Calculated properties

When ZnMnTiS₄ (Imma) is calculated with DFT-r2SCAN, the mean Bader basin volume (Zn) is 13.4 Å³, the mean Bader basin volume (Mn) is 10.6 Å³, the mean Bader basin volume (Ti) is 9.1 Å³ and the mean Bader basin volume (S) is 24.8 Å³. We ran r2SCAN+rVV10 on Mn(O₂)F₄ (P1̄) and found that its formation energy is -1.81 eV per atom. When Ag₅Au₄Zn (P1̄) is calculated with DFT-r2SCAN, the resistivity times mean free path along worst axis is 12.2 ×10⁻¹⁶ Ω m². We ran DFT-r2SCAN on scandium zirconate (Sc₄Zr₃O₁₂) (P1) and found that its elastic constant (C44) is 93.4 GPa, its elastic constant (C55) is 105 GPa, its elastic constant (C66) is 97.5 GPa, its elastic constant (C14) is -17.3 GPa, its elastic constant (C15) is 7.4 GPa and its elastic constant (C16) is -6.3 GPa.